At the PET-OMat-S (machine-learned potential) level, the point defect Ge<sub>In</sub> in trigonal indium gallium aluminum phosphide (InGaAlP<sub>3</sub>) (P3m1, trigonal) (site fraction 1/4) shows a substitutional energy of 0.5 eV.
At the MACE-MPA-0 (machine-learned potential) level, Cl substituting for O (6-fold site) in Sr2GaTaO6 (I4/m) (1 in 24) shows a substitutional energy of 3.5 eV.
At the PET-OMat-S (machine-learned potential) level, the point defect B<sub>C</sub> (site 1 of 3) in tetragonal SiC<sub>7</sub> (P-42m, tetragonal) (1-in-28 doping, with +0.8% equibiaxial strain parallel to (001)) shows a substitutional energy of 0.3 eV.
At the PW91 level, the point defect Sb<sub>Ge</sub> in orthorhombic SnGeSi<sub>2</sub>O<sub>8</sub> (Cmmm, orthorhombic) (site fraction 1/4) (remark: doubtful: it includes the strain energy of another functional's geometry) shows a substitutional energy of 3.0 eV.